* Ba3SrPd4Ag2 (space group C2, #5): GAM heat of formation -0.32 eV/atom
* La6MnZnN2 (space group I4/mmm, #139), -2.4% biaxial strain in the (110) plane: r²SCAN calculated energy band gap 0.00 eV
* CaPdGa2Si (space group I4mm, #107): PBEsol density of electronic states g(E) within roughly 0.2 eV on either side of the Fermi level 0.341 states/eV per atom
* Ta2WVC4 (space group Pmm2): HISS density of electronic states g(E) within roughly 0.2 eV on either side of the Fermi level 0.446 states/eV per atom
* KSrSCl (space group R3m, #160): HSE06 calculated lowest direct band-gap energy E_dir 4.279 eV
* Al4P2AsSb (space group Amm2): PBEsol heat of formation -0.37 eV/atom
* Mg3ZnO2S2 (space group Pmm2): PBEsol (remark: doubtful: the cell and its end members may not have kept one structure) mixing energy relative to Mg2OS and Zn2OS in the Pmmn structure -35.09 meV per atom
* Pb2ZnSn2S5 (space group R-3m, #166), on the lattice of Pb2CdSn2S5: r²SCAN mean nearest-neighbour distance 2.877 Å, average Zn-site bond length (6 nearest neighbors) 2.714 Å
* MgCd3S4 (space group P-43m, #215): r²SCAN+D4 maximum zone-centre phonon frequency ω_max of the modelled cell 337.7 cm^-1, mixing energy relative to MgS and CdS in the F-43m structure 0.928 meV per atom
* Ca3S2Se (space group P-3m1, #164): WC hole eff. mass (directional harmonic avg.) 0.488 m0
* Te (space group P3_121, #152), +1.5% shear strain between [0001] and [1-100]: PBEsol (remark: doubtful: it relaxed to a cell whose proportions differ from the given one's by over 8%) minimum optical phonon frequency ω_min at the Γ point (imaginary modes negative) 81.33 cm^-1
* Ba2LiMgAu4Zn4 (space group C2/m): vdW-DF2 density of electronic states g(E) within roughly 0.4 eV on either side of the Fermi level 0.447 states/eV per atom
* Cd4SbAsBr2 (space group I-4, #82): v2-sregTM calculated lowest direct band-gap energy E_dir 0.860 eV
* CuAgHgSnS4 (space group I-4, #82): HSE06 hole eff. mass (directional harmonic avg.) 0.327 m0, mixing energy relative to Cu2HgSnS4 and Ag2HgSnS4 in the I-42m structure 1.598 meV per atom
* tetragonal scheelite LuNbO4: HSE06 calculated lowest direct band-gap energy E_dir 5.452 eV
* Li2Nb2Se3Te (space group P3m1, #156): LDA hole eff. mass (directional harmonic avg.) 0.678 m0, Hill-averaged shear modulus GH 49.32 GPa, isotropic Young's modulus in the Voigt–Reuss–Hill (VRH) scheme 120.5 GPa, elastic tensor component C11 158.7 GPa, elastic tensor component C12 40.41 GPa
* In3GaN4 (space group I-42m, #121): r²SCAN heat of formation -0.20 eV/atom
* Ga3AlP4 (space group P-4m2, #115), on the lattice of Ga3AlAs4: DD-r²SCANH+SOC calculated energy band gap 2.16 eV
* Ti6AgSn (space group P-6m2, #187): MS1 (remark: doubtful: it includes the strain energy of another functional's geometry) heat of formation -0.17 eV/atom
* CuMgBi (space group C2/m, #12): r²SCAN minimum optical phonon frequency ω_min at the Γ point (imaginary modes negative) 43.05 cm^-1
* V2Cu2C (space group R-3m): r²SCAN c-axis resistivity–mean free path product 11.81 10⁻¹⁶ Ω m²
* Sc6P3TeSe2 (space group C2/m, #12): r²SCAN (remark: without LO-TO splitting) top zone-centre optical mode 366 cm^-1
* Sr2Ca2Mg2SbAsP2 (space group Cm, #8): LDA volume 25.2 Å3/atom
* Ti2InN MAX phase: MACE-MPA-0 (machine-learned potential) volume 14.6 Å3/atom